First-principles data

We ran rev-vdW-DF2 on cyclo-C(CHC)CHCHCHCHCH adsorbed on Mo(111) and found that its nearest surface Mo distance from adsorbate C is 2.10 Å and its longest intra-adsorbate C-C bond length is 1.50 Å.